Simulation summary

LC-ωPBE-D3(BJ)/SMD//B3LYP-D4 gives Si-Si bond cleavage in SiH2(OH)-SiH3 (a cluster model of silicon) by F⁻ in aqueous solution (3 further explicit waters, etchant at 1 mol/L, associative path) (remark: this method missed its lab check; the change with temperature is unreliable) a base-10 logarithm of the per-bond Eyring rate in s⁻¹ at 80 °C and an etchant concentration of 1 mol L⁻¹ of 1.0. r2SCAN+rVV10 predicts that HfO2 (polar orthorhombic Pca2₁) doped with La on 6.25% of the cation sublattice and charge-balanced by vacancies on 1.56% of O sites ((001) film at +3% biaxial strain, one quasi-random Hf30La2O63 cell) has an average transverse effective charge Z*T of La of 4.24 e, an average transverse effective charge Z*T of Hf of 5.18 e and an average transverse effective charge Z*T of O of -2.60 e. ωB97M-V//ωB97X-D3(BJ) predicts that the reaction SnF2I(g) + e⁻ → SnF2⁺(g) + I(g) + 2e⁻ (remark: not checked against measurements) has a 0 K thermochemical threshold energy of 11.50 eV. r2SCAN with a full core hole predicts that an O atom (neighbours Ga at 1.84 Å (which has 4 O), Ga at 1.86 Å (4 O), In at 2.19 Å (5 O)) in InGaZnO4 (amorphous, quench rate = 3 K/ps) (defect-free, quenched sample 2, 1 eV broadening, energy scale calibrated to ZnO's measured peak) (remark: not checked against measurements; a learned potential made the glass) has an O K-edge XANES peak height (absolute cross section, peak 1 of 3) of 1.15 Mb, an O K-edge XAS intensity at the top of peak 2 of 3 (as a cross section) of 0.38 Mb and a photoabsorption cross-section σ at the 3rd of 3 O K-edge peaks of 0.42 Mb. transition-state theory on rev-vdW-DF2//r2SCAN+rVV10 (no better than guessing on published processes) gives the initial uptake of bis(ethylcyclopentadienyl)ruthenium after the inhibitor bis(dimethylamino)dimethylsilane (100 Pa; a layer with a one-molecule gap in each cell wherever it stays, which leaves SiOCH with none) on bare W(110) vs. methylated a-SiO2 as a SiOCH model (2.8 nm⁻² Si-CH3, 1.4 nm⁻² OH) (precursor at 10 Pa) (remark: this method missed its lab check on sticking probabilities; first steps on ideal surfaces, not a film's selectivity; one patch of a glass that a learned potential made; the limits are for a further step that takes 1 s or no time; the slab may have a lower form; this approach missed its lab check on selectivity; uptake on SiOCH may be too high; uptake on W(110) may be too high) a lower bound on the uptake rate on W(110) relative to that on SiOCH at 150 °C, as log10 of 19.1 and an upper limit of log10 of the uptake rate on W(110) over that on SiOCH at 150 °C of 22.0. r2SCAN on r2SCAN+rVV10 geometries gives an N atom (in N2, which has no bond to the surface; bonded to N; one of 2 alike) of reacted N2O (split into N2 (with no bond to the surface) and O (on Si)) on Si(100)-(2×1), with one F on each dimer atom (coverage 0.85 per nm²) (remark: other products may be lower) a ground-state Bader charge of N of 0.10 e. r2SCAN+rVV10 gives the reaction O-H* + MoOCl4 → O-MoCl4(OH)* on amorphous SiO2 film surface with an areal OH density of 4.1/nm² (1.45 nm² cell) (remark: one patch of a glass that a learned potential made; the slab has a lower form) a H–O separation at the saddle point for the bond that forms of 1.20 Å, a Mo–O separation at the saddle point for the bond that forms of 1.96 Å, an O–H separation at the saddle point for the bond that breaks of 1.19 Å and a TS imaginary frequency (lower bound) of 272 cm-1. ωB97M-V/C-PCM//B3LYP-D4 gives the breaking of the In-O bond in a cluster model of In2O3, InF2(H2O)-OIn(OH)2(H2O), by HF with H3O⁺ participation in the aqueous phase (3 further explicit waters, etchant at 1 mol/L, its parts already together, a path on which the metal first binds the new group) (remark: this method missed its lab check; in ωB97M-V/SMD it lies below a neighboring minimum, so is no barrier from that side; includes the metal's uptake of water; the metal may hold too few waters; forms with a further bridge, which can be much lower, were left out) a G_rel(TS2) at 25 °C (In–O bond rupture, isolated reactants = 0) of -124.3 kJ mol⁻¹.